PBE0-D3(BJ)//ωB97X-D3(BJ) gives the reaction GeH(NH₂)₂(g) → GeH(NH₂)(g) + NH₂(g) (remark: not checked against measurements) a bond dissociation energy at 0 K of 1.89 eV.
ωB97M-V//ωB97X-D3(BJ) predicts that the gas-phase dissociation GaMe(O2CH) → Ga(O2CH) + CH3 (remark: not checked against measurements) has a bond dissociation energy at 0 K of 1.00 eV.
B2GP-PLYP-D3(BJ)//ωB97X-D3(BJ) gives the dissociation of InF₃(CO) into InF₂(CO) and F in the gas phase (remark: not checked against measurements) a bond dissociation energy at 0 K of 4.57 eV.
PBE0-D3(BJ)//ωB97X-D3(BJ) gives the gas-phase dissociation SnCl3(NHMe) → SnCl3 + NHMe (remark: not checked against measurements) a bond dissociation energy at 0 K of 2.57 eV.